Calculated properties

KCu3S2 (C2/m)
functional: an optimally tuned hybrid (PBE-based)
tuned fraction of short-range exact exchange: 24.8 %
spatial spread of the Wannier orbital on which the hybrid functional is tuned: 0.57 Å²